Simulation summary

Crystal & Space group & System & Functional & Remark & Result & experiment \\
\hline
Ti2NbAl3 & P-3m1 & - & DFT-r2SCAN & - & average DOS within approximately ±0.2 eV of the Fermi level 0.576 states/eV per atom & - \\
ZrTiGe(001) & I4/mmm & 7.4 Å thick layer & BEEF-vdW & - & average DOS within approximately ±0.2 eV of the Fermi level 1.281 states/eV per atom & - \\
Ca2MgPd2 & Immm & (100) surface, 4.3 Å film & vdW-DF-cx & - & average DOS within approximately ±0.2 eV of the Fermi level 0.400 states/eV per atom & - \\
IrB & - & (100) film, approx. thickness 8 Å, Pt instead of the outermost Ir & TM & - & average DOS within approximately ±0.2 eV of the Fermi level 0.349 states/eV per atom & - \\
BaCuSn & P4/nmm & - & DFT-r2SCAN & - & average DOS within approximately ±0.2 eV of the Fermi level 0.575 states/eV per atom & - \\
MgCu2Zn4(101) & I4/mmm & 7.7 Å thick layer & DFT-r2SCAN & - & average DOS within approximately ±0.2 eV of the Fermi level 0.350 states/eV per atom & - \\
KTl & - & (11-20) film, approx. thickness 11 Å, In instead of the outermost Tl & DFT-r2SCAN & - & average DOS within approximately ±0.2 eV of the Fermi level 0.531 states/eV per atom & - \\
V3Cr3Ge2(10-10) & R32 & 3.8 Å thick layer & HSEsol & - & average DOS within approximately ±0.2 eV of the Fermi level 0.534 states/eV per atom & - \\
RuPt4Pd(110) & P4/mmm & 7.7 Å thick layer & DFT-PBEsol & - & average DOS within approximately ±0.2 eV of the Fermi level 1.439 states/eV per atom & - \\
V4Ni2P3(010) & Amm2 & 20.9 Å thick layer & HISS & - & average DOS within approximately ±0.2 eV of the Fermi level 0.317 states/eV per atom & - \\
Ti3InAl2(101) & P4/mmm & 8.4 Å thick layer & vdW-DF3-opt1 & - & average DOS within approximately ±0.2 eV of the Fermi level 1.157 states/eV per atom & - \\
WNi3 & I4/mmm & - & HISS+SOC & - & average DOS within approximately ±0.2 eV of the Fermi level 0.452 states/eV per atom; Fermi-surface average of vF 4.178 10⁵ m/s & - \\
Y4CuIn(010) & P2_1/m & 7.0 Å thick layer & DFT-PBEsol & - & average DOS within approximately ±0.2 eV of the Fermi level 1.303 states/eV per atom & - \\
CoPd2(100) & C2/m & 9.7 Å thick layer & DFT-PBEsol & - & average DOS within approximately ±0.2 eV of the Fermi level 1.010 states/eV per atom; spin polarization near the Fermi level -66.64 %; maximum spin magnetic moment on a single atom 2.100 Bohr magnetons & - \\
NbNi2Al(11-20) & P6_3/mmc & 10.0 Å thick layer & v2-sregTM & - & average DOS within approximately ±0.2 eV of the Fermi level 0.768 states/eV per atom & - \\
CaRu2GeAs(100) & I4mm & 8.4 Å thick layer & DFT (LDA) & - & average DOS within approximately ±0.2 eV of the Fermi level 0.841 states/eV per atom & - \\
Y5Ir4In & P4/mmm & (110) surface, 7.1 Å film & DFT-HSE06 & doubtful & average DOS within approximately ±0.2 eV of the Fermi level 0.399 states/eV per atom & - \\
Hf5NbRh4(110) & P4/mmm & 7.0 Å thick layer & DFT-HSE06 & doubtful & average DOS within approximately ±0.2 eV of the Fermi level 0.633 states/eV per atom & - \\
ordered Hf1.5Ti0.5BiP & P3m1 & - & DFT-r2SCAN & - & average DOS within approximately ±0.2 eV of the Fermi level 0.280 states/eV per atom & - \\
FeCr2Se4 & C2/m & - & DFT-HSE06 & doubtful: the run may have ended in a false, metastable or unconverged electronic or spin state & average DOS within approximately ±0.2 eV of the Fermi level 0.028 states/eV per atom; spin polarization near the Fermi level 90.24 %; maximum spin magnetic moment on a single atom 3.045 Bohr magnetons & ordered moment = 3.4 μB (monoclinic, for Fe, neutron diffraction) \\
CoAg2Cu2 & I4/mmm & (101) surface, 8.1 Å film & DFT-PBEsol & - & average DOS within approximately ±0.2 eV of the Fermi level 0.752 states/eV per atom; spin polarization near the Fermi level -53.62 %; maximum spin magnetic moment on a single atom 1.607 Bohr magnetons & - \\
BaAuZn2Si(100) & I4mm & 8.8 Å thick layer & TASK & - & average DOS within approximately ±0.2 eV of the Fermi level 0.395 states/eV per atom & - \\
MnAu2Ag6 & C2/m & - & DFT-r2SCAN & - & average DOS within approximately ±0.2 eV of the Fermi level 0.299 states/eV per atom; maximum spin magnetic moment on a single atom 4.411 Bohr magnetons & - \\
BaCa2Sn(001) & Cmcm & 4.5 Å thick layer & DFT-HSE06 & - & average DOS within approximately ±0.2 eV of the Fermi level 0.700 states/eV per atom & - \\